First-principles data

At the GW (G0W0@PBEsol) level, B2 RuAl in Pm-3m shows a mean density of states in a window of roughly ±0.2 eV centred on EF of 0.769 states/eV per atom and a mean magnitude of the group velocity on the Fermi surface of 5.799 10⁵ m/s. At the GGA-PBEsol level, tetragonal ZrIn₂Ga in I4/mmm, No. 139 shows a mean density of states in a window of roughly ±0.2 eV centred on EF of 0.299 states/eV per atom, a mean magnitude of the group velocity on the Fermi surface of 7.256 10⁵ m/s, a Voigt–Reuss–Hill shear modulus of 63.56 GPa, an aggregate Young's modulus Y (VRH) of 156.1 GPa, a C11 of 162.2 GPa and a C12 of 90.17 GPa. According to r2SCAN+D3(BJ), orthorhombic titanium triselenide (TiSe₃) in Cmcm, No. 63 has a mean density of states in a window of roughly ±0.2 eV centred on EF of 0.067 states/eV per atom. At the TPSS level, rhombohedral ordered Mg₀.₂Zn₀.₈Te in R3̄m, No. 166 shows a mean density of states in a window of roughly ±0.2 eV centred on EF of 0.372 states/eV per atom. At the HSE level, trigonal La₂Ag₂SiZn in P3m1, No. 156 (on the lattice of La2Ag2SiSn) shows a mean density of states in a window of roughly ±0.2 eV centred on EF of 0.778 states/eV per atom. At the rVV10 level, 3R-tantalum carbosulfide in R3̄m, No. 166 shows a mean density of states in a window of roughly ±0.2 eV centred on EF of 0.286 states/eV per atom. At the GGA-PBEsol level, orthorhombic YRuCu in Imma, No. 74 (+2% biaxial strain in the (001) plane) shows a mean density of states in a window of roughly ±0.2 eV centred on EF of 0.707 states/eV per atom, an energy difference ΔE with respect to the unstrained lattice of 7.552 meV atom⁻¹ and an average in-plane stress (tensile positive) of 3.417 GPa. According to HSE, orthorhombic CaLaGa₄ in Imm2, No. 44 has a mean density of states in a window of roughly ±0.2 eV centred on EF of 0.391 states/eV per atom, a Voigt–Reuss–Hill shear modulus of 36.73 GPa, an aggregate Young's modulus Y (VRH) of 91.19 GPa, a Poisson's ratio (Voigt–Reuss–Hill average) of 0.241, a polycrystalline longitudinal elastic wave velocity vl of 4.360 km/s and a transverse sound velocity vt of the polycrystalline aggregate of 2.546 km/s.